First-principles data

compound; space group; method; Ba–neighbour distance averaged over the 6 closest atoms [Å]
Ba2Ca4SeTe5; C2/m; HSE06; 3.374